Relaxed structures from a DFT study of Ba on Hf's site next to Ba on Hf's site in HfO2 (P21/c); on the O site with 3 Hf at 2.04 to 2.14 Å

They can include metastable forms, forms that only their symmetry keeps from distorting, and reference structures, such as a clean host or a free molecule. Many lattices were held, and may come from another functional. Learned potentials proposed many of the starting structures, and made any amorphous part.

A supercell with the defect (2 Ba, 46 Hf and 96 O atoms), relaxed in r2SCAN:
144
Lattice="-4.2489 10.3633 -5.2169 4.2489 10.3633 5.2169 11.0918 -5.1816 -5.2374" pbc="T T T"
O 5.917 6.436 -7.988
O 6.567 3.677 -7.704
O 6.642 9.014 -7.73
O 7.25 6.318 -7.4
O 8.414 0.753 -7.018
O 3.382 5.995 -7.007
O 8.442 11.191 -6.991
Hf 5.034 10.194 -6.795
Hf 5.126 4.894 -6.725
Ba 9.552 5.435 -6.429
Hf 2.27 7.547 -6.364
Hf 7.261 2.283 -6.304
O 9.025 -1.73 -6.066
O 8.996 3.153 -6.06
Hf 7.212 7.87 -6.07
O 9.107 8.518 -6.096
O 3.96 8.604 -6.062
O 3.92 3.428 -6.006
O -1.293 8.706 -5.952
O 10.827 -3.869 -5.458
O 0.71 6.332 -5.396
O 10.841 11.579 -5.366
O 5.673 1.211 -5.322
O 10.839 1.222 -5.331
O 5.712 6.497 -5.26
O 0.604 11.611 -5.347
O 5.685 11.644 -5.347
O 1.131 9.048 -5.195
O 6.238 3.934 -5.108
O 11.058 6.642 -5.107
O 6.133 9.212 -5.06
O 8.136 6.839 -4.503
O 2.883 6.941 -4.393
Hf -0.369 7.675 -4.385
O 2.923 12.117 -4.449
O 8.003 12.072 -4.422
O -2.153 12.392 -4.395
O 7.963 1.711 -4.33
Hf 9.817 -2.38 -4.233
Hf 9.73 2.779 -4.163
Hf 9.71 13.149 -4.154
Hf 4.652 13.165 -4.168
Hf -0.418 13.262 -4.151
Hf 4.664 2.793 -4.126
Hf 4.573 7.998 -4.091
Hf 9.851 8.009 -4.073
Ba -2.709 10.109 -4.026
Hf 6.849 0.173 -3.716
Hf 11.99 0.214 -3.703
Hf 1.809 5.351 -3.66
Hf 6.833 5.408 -3.691
Hf 12.006 5.38 -3.704
Hf 6.841 10.63 -3.653
Hf 11.973 10.571 -3.716
Hf 1.717 10.651 -3.73
Hf 6.894 15.739 -3.705
O 8.597 -0.874 -3.463
O 3.537 4.364 -3.451
O 8.599 4.367 -3.511
O 8.537 9.46 -3.45
O 3.487 14.687 -3.453
O 3.461 9.55 -3.448
O 8.551 14.617 -3.384
O -0.407 9.227 -3.055
O 10.362 11.595 -2.774
O 0.276 11.868 -2.751
O 5.283 1.323 -2.718
O 10.396 1.32 -2.74
O 0.201 6.531 -2.725
O 5.281 6.547 -2.698
O 10.384 6.515 -2.679
O 5.29 11.719 -2.721
O 5.328 16.87 -2.743
O 5.81 -1.366 -2.54
O 0.696 3.862 -2.498
O 5.808 3.859 -2.521
O 10.854 3.85 -2.49
O 5.764 9.038 -2.495
O 10.915 9.008 -2.514
O 0.926 9.109 -2.467
O 5.802 14.189 -2.517
O 0.73 14.313 -2.464
O 2.541 11.291 -1.855
O 7.555 0.817 -1.787
O 2.495 6.056 -1.775
O 7.601 6.072 -1.835
O 12.715 6.065 -1.835
O 7.605 11.221 -1.786
O 2.555 16.448 -1.789
O 2.493 0.815 -1.728
Hf 4.251 15.278 -1.585
Hf 4.259 -0.227 -1.548
Hf -0.898 4.967 -1.535
Hf 4.243 5.009 -1.522
Hf 9.329 4.976 -1.547
Hf 9.323 10.133 -1.544
Hf 4.198 10.169 -1.533
Hf -0.881 15.337 -1.522
Hf 1.241 17.899 -1.165
Hf 1.362 2.403 -1.075
Hf 6.428 2.389 -1.112
Hf 11.51 2.388 -1.108
Hf 11.547 7.538 -1.085
Hf 6.426 7.58 -1.086
Hf 6.44 12.743 -1.071
Hf 1.382 12.759 -1.084
Hf 1.275 7.562 -1.005
O 8.157 3.444 -0.875
O 3.129 3.471 -0.908
O 13.11 3.539 -0.803
O 8.154 8.633 -0.82
O 3.014 8.661 -0.817
O 3.088 13.836 -0.816
O 9.985 6.429 -0.112
O 4.868 6.459 -0.096
O 4.905 11.611 -0.127
O 0.034 19.266 -0.131
O 10.436 3.934 0.106
O 0.253 3.96 0.093
O 5.419 3.97 0.084
O 5.356 9.116 0.091
O 10.473 9.086 0.075
O 0.251 14.329 0.127
O 5.407 14.265 0.109
O 0.264 9.051 0.219
O 2.066 6.911 0.828
O 7.186 6.912 0.798
O 12.327 6.883 0.796
O 2.231 12.005 0.782
O 7.184 12.101 0.853
O 1.985 17.39 0.858
Hf 3.794 8.007 1.064
Hf 8.915 7.965 1.065
Hf 3.831 13.157 1.087
Hf 6.017 5.412 1.523
Hf 6.012 10.569 1.525
O 2.678 4.429 1.78
O 2.626 9.479 1.814
O 7.739 9.473 1.814
O 2.65 14.717 1.753
O 4.426 6.537 2.493
O 4.486 11.695 2.469
O 4.957 9.029 2.658
Hf 3.335 10.165 3.682
